Simulation summary

RS-DDH run on PbFCl-type PbFBr, constrained to the PbFCl lattice finished: computed band gap = 3.89 eV